IrPd2Sb2Te (Pnma) by r²SCAN -> cell volume per atom 20.7 A^3/atom
TlYW2O8 (I-4) by r²SCAN -> cell volume per atom 14.3 A^3/atom